Calculated properties

Calculations on an isolated sheet of GaSe (180°-twisted bilayer, Se-on-Ga stacking) with PBE+D3(BJ) yield a lattice parameter a of 3.770 angstrom, a ⟨dNN⟩ of 2.462 angstrom, a thickness t measured between outermost atomic centres of 12.81 angstrom and a distance between the centres of the two layers of 7.992 angstrom.
Calculations on IrPtCo₂Si₄ (Pm, #6) (1:1 superlattice) with MACE-MPA-0 (machine-learned potential) yield an isotropic shear modulus μ (Hill approximation) of 85.73 GPa, an isotropic Young's modulus in the Voigt–Reuss–Hill (VRH) scheme of 222.9 GPa and a maximum zone-centre phonon frequency ω_max of the modelled cell of 402.0 cm^-1.
Calculations on InGaN₂ (P3m1, #156) with PBEsol yield an average volume per atom of 13.4 Å³/atom.
Calculations on Ti₂Ta₂CN (Cmmm, #65) (1:1 superlattice) with PET-OMat-S (machine-learned potential) yield an average volume per atom of 13.3 Å³/atom.